DFT results

| Formula | Space group | System | Theory | Binding energy of the lowest direct exciton [eV] | Energy of the lowest bright exciton [eV] | Refractive index at 589 nm with excitons |
|---|---|---|---|---|---|---|
| K2NaGeOF5 | I4mm | +2.25% biaxial strain in the (110) plane | G0W0+BSE | 1.889 | 5.306 | 1.472 |